Simulation summary

Crystal & Space group & Case & Theory & Result \\
\hline
MgSb2 & Cmce & - & DFT (PBEsol) & B_0 45 GPa \\
AgVO3 & No. 148 & - & DFT (PBEsol) & calculated direct gap E_g,dir 1.389 eV \\
Cl & No. 64 & - & DFT-LDA & calculated bandgap 1.6 eV \\
ordered Ge0.5Si0.5C & No. 156 & - & TPSS & DOS within ~0.4 eV of E_F 0.154 states/eV per atom \\
Al4CO4 & Cmc21 & +1.5% uniaxial strain along [001] & DFT (PBEsol) & conduction-band effective mass 0.38 m₀ \\
Co5WSi4 & No. 123 & - & DFT (PBEsol) & lowest Γ-point phonon frequency excluding acoustic modes (imaginary reported as negative) 71.74 1/cm \\
Zr6WSb2 & No. 189 & - & r2SCAN meta-GGA & DOS within ~0.2 eV of E_F 0.739 states/eV per atom; Voigt–Reuss–Hill shear modulus 40.53 GPa; Young's modulus E in the Hill approximation 108.9 GPa; elastic tensor component C11 163.9 GPa; elastic tensor component C12 120.4 GPa; elastic tensor component C13 82.39 GPa \\
Pb2CdSnS4 & Imm2 & - & DFT (PBEsol) & volume per atom 24 Å3/atom \\
Sn3Pb3C4Ge2 & No. 25 & - & PET-OMAD-S (machine-learned potential) & volume per atom 21 Å3/atom \\
KAgCdS2 & No. 13 & - & DFT (PBEsol) & hole effective mass (harmonic mean over directions) 0.956 m₀ \\
C6H9N3S2 & No. 4 & under an applied pressure of 1.5 GPa & GW (G0W0 from r2SCAN) & calculated direct gap E_g,dir 3.763 eV \\
Au5In & No. 10 & - & SevenNet-l3i5 (machine-learned potential) & Voigt–Reuss–Hill shear modulus 6.52 GPa; Young's modulus E in the Hill approximation 19.17 GPa; Voigt-Reuss-Hill Poisson ratio ν_VRH 0.471; longitudinal sound velocity v_l (polycrystalline) 2.700 km s⁻¹; transverse elastic wave velocity in the polycrystal 0.636 km s⁻¹; θ_D from the mean sound velocity 81.19 K \\